- compacted amorphous SiO2, one HCl molecule, at one cell's bottleneck, in a ring of 11 Si and 11 O atoms, centred 1.39 Å from the nearest atom of the undisturbed glass, closest contact H to O 2.03 Å: transition-state theory on r2SCAN+rVV10 (remark: not checked against measurements; the glass is a bond-switching model; for the intact gas, which may also react with the glass; uncertain by an order of magnitude or more; a real film may be far more permeable) log10 of the permeability in mol/(m s Pa) (that cell's, dilute gas, 25 °C) -68.8, log10 of the permeability in mol/(m s Pa) (that cell's, dilute gas, 200 °C) -48.9, log10 of the permeability in mol/(m s Pa) (that cell's, dilute gas, 400 °C) -38.8, log10 of the permeability in mol/(m s Pa) (that cell's, dilute gas, 900 °C) -28.5